DFT results

Q: What does LDA on r²SCAN+rVV10 geometries give for a free-standing (101) slab of tetragonal (P42/nmc) HfO₂ with 6 cation layers (indexed on a 3.6 × 3.6 × 5.2 Å cell, bare, doped with 1 Al for Hf and 1 F for O per 45 Å² cell, dopants in the middle layers) (remark: not checked against measurements; the doped film is only metastable)?
A: The solution energy (taking up corundum and HF and giving off monoclinic HfO2 and H2O) is 0.128 eV per Al and the absolute difference in vacuum-level step between the doped and undoped films is 0.15 eV.